| Crystal | Symmetry | Case | Theory | Remark | Result | experiment |
|---|---|---|---|---|---|---|
| WMo | Imma | (001) surface, 4.4 Å film | r²SCAN | - | mean distance to the nearest neighbour 2.577 Å; distance between the film's outermost nuclei 2.136 Å; shortest distance between two atoms 2.577 Å | - |
| Zn2SSe | Cm | (010) surface, 3.9 Å film | GGA-PBEsol | - | ionization potential 6.15 eV | - |
| BiSbSeTe$_2$ | R3m | - | PBEsol+D3 | doubtful: it includes the strain energy of another functional's geometry | formation energy -0.23 eV per atom | - |
| MoSe$_3$TeW | P3m1 | tantalum substitutional on tungsten, 1 in 4 | rev-vdW-DF2 | - | lattice constant a 3.384 Å; lattice constant c 13.18 Å; mean distance from the doped site to its 6 nearest neighbours 2.663 Å; change in volume per atom 0.592 % | - |
| cesium chromium iron chloride (Cs$_2$CrFeCl$_6$) | C2/m | - | SevenNet-l3i5 (machine-learned potential) | - | formation energy -1.37 eV per atom | - |
| CsRbAgSbCl6 | F-43m | Zn_Sb center, substitution level 1/4 | r²SCAN | - | lattice constant a 10.51 Å; change in volume per atom -4.210 % | - |
| Ga3Al2P5 | R3m | (11-20) surface, 5.8 Å film | SevenNet-l3i5 (machine-learned potential) | - | surface energy 0.83 J/m² | - |
| CuPt-ordered InAs$_{0.5}$Sb$_{0.5}$ | - | - | GGA-PBEsol | - | calculated gap between filled and empty levels 0.000 eV | - |
| (100) AlB$_2$N$_3$ surface | I$\bar{4}$m2 | 8.1 Å film | PBEsol+D3 | - | calculated band gap 1.48 eV | - |
| LiNbO3-type manganese titanate | - | - | GGA-PBEsol | - | lattice constant a 5.101 Å; lattice constant c 13.81 Å | a = 5.205, c = 13.699 Å (II, 298 K) |
| Mg-Cu-Ag compound Mg$_2$CuAg$_3$ | R$\bar{3}$m | - | PET-OMat-S (machine-learned potential) | doubtful: the cell and its end members may not have kept one structure | energy of mixing from MgCu2 and MgAg2 in the Fd-3m structure 15.95 meV/atom | - |
| ordered Hf$_{0.6}$Zr$_{0.4}$N | R$\bar{3}$m | neutral vacancy on the nitrogen sublattice (next to 6 Hf), 30-atom cell, from the pure elements | r²SCAN | doubtful: it includes the strain energy of another functional's geometry | formation energy 3.77 eV | - |
| B$_4$NP$_3$ | P$\bar{4}$3m | - | PET-OMAD-S (machine-learned potential) | - | bulk modulus 193 GPa | - |
| (111) fcc ruthenium surface | - | 4.4 Å film | GGA-PBE | - | work function 5.02 eV | Ru (hcp, P63/mmc): work function = 4.68 eV (polycrystal) |
| BrCl$_3$N$_4$Ti$_4$ | Fmm2 | 2D form, 1 layer | vdW-DF2 | - | calculated smallest direct gap 0.704 eV | - |
| AsBrCr | P3m1 | sulfur substitutional on bromine, 1 in 9 | rev-vdW-DF2 | - | lattice constant a 3.556 Å; lattice constant c 5.731 Å; mean distance from the doped site to its 3 nearest neighbours 2.274 Å; change in volume per atom -3.945 % | - |
| GeSeTh | I4/mmm | - | DFT-LDA | - | density of states within about 0.4 eV of the Fermi level 0.229 states/eV per atom | - |
| titanium niobium oxide (TiNbO$_4$) | Imm2 | - | AM05 | doubtful | density of states within about 0.4 eV of the Fermi level 0.512 states/eV per atom | - |
| ordered Hf$_{0.75}$Zr$_{0.25}$ | Pmm2 | - | GGA-PBEsol | - | bulk modulus 110 GPa | - |
| ordered Ge$_{0.5}$Si$_{2.5}$N$_4$ | Pm | carbon substitutional on nitrogen (site 5 of 8), 6.25% C | HSE06@PBE | - | calculated widest gap near the Fermi level 3.042 eV; calculated gap between filled and empty levels 1.914 eV; net spin moment of the cell 1 μB; largest spin moment on one atom 0.225 μB | - |
| Hf$_3$SSe$_5$ | - | 2D form | HSE | doubtful: it includes the strain energy of another functional's geometry | energy of mixing from HfSe2 and HfS2 as such sheets -0.293 meV/atom | - |
| (110) ClFLi$_2$ surface | P4/mmm | 7.2 Å film | GGA-PBEsol | doubtful: the cells may differ in a second way, such as a distortion that only some of them made, so their differences needn't come from the stated change | ionization potential 7.34 eV | - |
| indium gallium antimonide (In$_2$GaSb$_3$) | P3m1 | neutral vacancy on the antimony sublattice (next to 4 In), 24-atom cell | GGA-PBEsol | - | mean outward shift of the defect site's first shell of neighbours -0.330 Å; largest shift of a host atom 0.976 Å | - |
| Ru-Al compound Ru$_3$Al | Immm | (010)-oriented surface, 4.3 Å film | GGA-PBEsol | - | density of states within about 0.2 eV of the Fermi level 1.106 states/eV per atom | - |
| SeTe$_2$Zn$_3$ | I$\bar{4}$m2 | neutral vacancy on the tellurium sublattice, 30-atom cell, from the pure elements | PBEsol+D3(BJ) | doubtful: it includes the strain energy of another functional's geometry | formation energy 3.20 eV | - |
| stishovite (silica) | P4$_2$/mnm | (001)-oriented surface, 12.1 Å film | r²SCAN | - | electron affinity 3.57 eV | SiO2 (amorphous): electron affinity = 0.9 eV (298 K) |
| (110) ordered PbS$_{0.8}$Te$_{0.2}$ surface | I4/m | 20.1 Å film | GGA-PBEsol | - | electron affinity 3.73 eV | - |
| (100) CO$_2$Ti$_2$ surface | I$\bar{4}$m2 | 4.9 Å film | MACE-MPA-0 (machine-learned potential) | - | surface energy 1.27 J/m² | - |
| Eu-Pt-Ga compound EuPtGa$_3$ | Fmm2 | - | PBEsol+U | - | net magnetic moment 1.41 μB per atom | - |
| InGaSe2 | R3m | - | r2SCAN+D4 | doubtful: it includes the strain energy of another functional's geometry | formation energy -0.64 eV per atom | - |
| InBAsBi | R3m | (11-20) surface, 8.3 Å film | GGA-PBE | - | mean distance to the nearest neighbour 2.279 Å; distance between the film's outermost nuclei 7.086 Å; shortest distance between two atoms 1.997 Å | - |
| ordered CuBr$_{0.5}$Cl$_{0.5}$ | P$\bar{4}$m2 | - | r²SCAN | - | elastic Debye temperature 181.6 K | - |